We ran r2SCAN meta-GGA on Rh2CoFe4Mn (space group P4/mmm) and found that its maximum local magnetic moment is 3.88 Bohr magnetons, its spontaneous magnetization is 2.20 T, its abs(P(EF)) is 6 % and its ferromagnetic stabilization energy relative to the lowest competing magnetic order is 33 meV per magnetic atom.
We ran r2SCAN+rVV10 with HSE06 band edges on Fm-3m KCl(100) on Fm-3m LaP(100) and found that its valence band discontinuity ΔEv (positive if higher in KCl) is -4.42 eV and its conduction band discontinuity ΔEc (positive if higher in KCl) is 2.09 eV.